[LDA] AsSiTa (P4/nmm), (100) face, 8.8 Å slab (remark: doubtful: it includes the strain energy of another functional's geometry): surface energy γ = 2.21 J/m²
[r2SCAN] AlGaIn2Se4 (I222): mass per unit volume = 5.094 g/cm³, mean distance to the closest neighbouring atom = 2.661 Å, a-axis length = 6.501 Å, cell parameter along the b axis = 7.973 Å, c-axis length = 8.077 Å, average distance d_avg from In to the 4 nearest atoms = 2.959 Å
[r2SCAN] In3Ga3PAs5 (Pmm2): a-axis length = 4.135 Å, cell parameter along the b axis = 12.38 Å, c-axis length = 5.876 Å
[MACE-MPA-0 (machine-learned potential)] HfO6Sr2Zr (Pmna): volume = 14.2 Å^3/atom